Sr2PtZn4Ge3 (space group P-4m2)
functional: DFT-HSE06
computed bandgap: 0.00 eV